* HfTi2Ni2Si3 in Pm, point defect V(Ni)⁰ (3-fold site), 32-atom cell: r²SCAN average outward breathing displacement of the defect's nearest neighbours -0.150 angstrom, largest displacement of a host atom 0.548 angstrom
* Hf6NO in R-3, point defect V(Hf)⁰, 32-atom cell: r²SCAN average outward breathing displacement of the defect's nearest neighbours 0.035 angstrom, largest displacement of a host atom 0.096 angstrom
* Cd3ZnS4 in Amm2, point defect Zn(Cd)⁰ (site 1 of 2), 32-atom cell: HSE06 average outward breathing displacement of the defect's nearest neighbours -0.148 angstrom, largest displacement of a host atom 0.155 angstrom
* W2OF8 in C2/m, point defect V(F)⁰ (site 3 of 3), 33-atom cell: r2SCAN+rVV10 average outward breathing displacement of the defect's nearest neighbours 0.148 angstrom, largest displacement of a host atom 1.953 angstrom
* Li2In2STe3 in C2, point defect S(Te)⁰ (site 1 of 2), 32-atom cell: HSE06 average outward breathing displacement of the defect's nearest neighbours -0.246 angstrom, largest displacement of a host atom 0.349 angstrom
* HCuTlSO5 in P21/m, point defect V(O)⁰ (site 1 of 4), 36-atom cell: r²SCAN average outward breathing displacement of the defect's nearest neighbours -0.931 angstrom, largest displacement of a host atom 1.005 angstrom
* MgIn2Bi in P4/mmm, point defect V(Bi)⁰, 32-atom cell: r²SCAN average outward breathing displacement of the defect's nearest neighbours -0.126 angstrom, largest displacement of a host atom 0.213 angstrom
* BeLa3CrS7 in P63, neutral La vacancy, 24-atom cell: r²SCAN (remark: not the ground state) average outward breathing displacement of the defect's nearest neighbours 0.099 angstrom, largest displacement of a host atom 0.503 angstrom
* Mn3ZnF8 in C222, neutral F vacancy (site 2 of 3), 36-atom cell: HSE06 (remark: not the ground state) average outward breathing displacement of the defect's nearest neighbours -0.068 angstrom, largest displacement of a host atom 0.108 angstrom
* CaPdPtGe2 in I-4m2, point defect V(Pt)⁰, 25-atom cell: GGA-PBEsol average outward breathing displacement of the defect's nearest neighbours -0.218 angstrom, largest displacement of a host atom 0.221 angstrom
* Na2LiScCl6 in R3, point defect V(Cl)⁰ (site 2 of 2), 40-atom cell: r²SCAN average outward breathing displacement of the defect's nearest neighbours 0.102 angstrom, largest displacement of a host atom 0.364 angstrom
* Br₂Cl₂W in Immm, neutral antisite W on the Br sublattice (site 1 of 2), 30-atom cell: r2SCAN+rVV10 average outward breathing displacement of the defect's nearest neighbours -0.301 angstrom, largest displacement of a host atom 0.449 angstrom
* NbFePd14 in P4/mmm, point defect V(Pd)⁰ (site 3 of 5), 32-atom cell: r²SCAN average outward breathing displacement of the defect's nearest neighbours -0.024 angstrom, largest displacement of a host atom 0.038 angstrom
* RaSr3S4 in Cmmm, point defect V(Sr)⁰ (site 1 of 2), 32-atom cell: r²SCAN average outward breathing displacement of the defect's nearest neighbours 0.110 angstrom, largest displacement of a host atom 0.128 angstrom
* NaAcFeH6 in P3m1, neutral Na vacancy, 54-atom cell: r²SCAN average outward breathing displacement of the defect's nearest neighbours 0.034 angstrom, largest displacement of a host atom 0.082 angstrom
* In4HgTe3 in P2/c, neutral In vacancy (next to 1 Hg and 5 Te), 32-atom cell: r²SCAN average outward breathing displacement of the defect's nearest neighbours 0.029 angstrom, largest displacement of a host atom 0.210 angstrom
* VIr2Co in P4/mmm, point defect v(Ir)⁰, 32-atom cell: r²SCAN average outward breathing displacement of the defect's nearest neighbours -0.026 angstrom, largest displacement of a host atom 0.086 angstrom
* GaB4P4Sb in I-4, neutral Sb vacancy, 40-atom cell: r²SCAN average outward breathing displacement of the defect's nearest neighbours 0.202 angstrom, largest displacement of a host atom 0.203 angstrom
* Ba3Pt7Cu2 in R-3m, point defect Pt(Cu)⁰, 36-atom cell: r²SCAN average outward breathing displacement of the defect's nearest neighbours 0.070 angstrom, largest displacement of a host atom 0.081 angstrom
* Pb7Bi4Se13 in P-1, point defect Se(Bi)⁰ (site 1 of 2), 48-atom cell: r²SCAN average outward breathing displacement of the defect's nearest neighbours 0.026 angstrom, largest displacement of a host atom 0.316 angstrom
* YScAl2N4 in C2/m, point defect V(N)⁰ (next to 3 Al, 2 Sc and 1 Y), 32-atom cell: r²SCAN average outward breathing displacement of the defect's nearest neighbours 0.083 angstrom, largest displacement of a host atom 0.238 angstrom
* Cu2HgSnSe2Te2 in Fmm2, point defect V(Cu)⁰, 32-atom cell: r²SCAN average outward breathing displacement of the defect's nearest neighbours -0.061 angstrom, largest displacement of a host atom 0.159 angstrom
* Sn2Ge3S2Se3 in Cm, point defect V(Ge)⁰ (next to 2 S and 4 Se), 30-atom cell: GGA-PBEsol average outward breathing displacement of the defect's nearest neighbours 0.104 angstrom, largest displacement of a host atom 0.157 angstrom
* Ca2Au4AgAl3 in P-4m2, point defect V(Ca)⁰, 30-atom cell: r²SCAN average outward breathing displacement of the defect's nearest neighbours -0.009 angstrom, largest displacement of a host atom 0.138 angstrom